First-principles data

LAK on r²SCAN geometries run on amorphous InGaZnO4 (cooled at 270 K/ps), In atom (bonded to 6 O; 2.08 Å from the defect) at an O vacancy holding one H (charge +1; as H on metal; the missing O was bonded to 1 In, 1 Ga and 2 Zn; nearest metals Ga at 1.9 Å, Zn at 2.0 Å, In at 2.1 Å, Zn at 2.6 Å and Ga at 3.5 Å) (remark: such values missed their lab check, which had only other elements; a learned potential made the glass) finished: ¹¹⁵In NQCC (C_Q) = 268 MHz